First-principles data

r²SCAN gives Mn on the Ru site at the coincidence interface between RuAl(110) and Ta-terminated TaN(0001) in the WC structure (substituting on the most compressed Ru site, one solute atom per 1.51 nm², matched at 6:10 surface cells, rotated by 24.7°, TaN strained by 1.6% and -0.5%) (remark: not checked against measurements; an idealized interface, with no sites tried inside the TaN) a segregation energy E_seg (zero: solute substituting in bulk RuAl, negative: bound) of 0.47 eV.